Calculated properties

Calculations on an O atom (bonded to 1 In and 3 Zn; to 1 In, 1 Ga and 2 Zn without the defect; 2.66 Å from the defect) at interstitial H (charge -1; as H on metal; nearest metals Ga at 1.6 Å, Zn at 2.5 Å, Zn at 2.8 Å, Ga at 3.1 Å and Ga at 3.2 Å) in InGaZnO4 (amorphous, quench rate = 270 K/ps) with LAK on r2SCAN geometries (remark: such values missed their lab check; a learned potential made the glass; usually not the lowest form at this charge) yield a ¹⁷O quadrupole coupling constant (C_Q) of 1.60 MHz.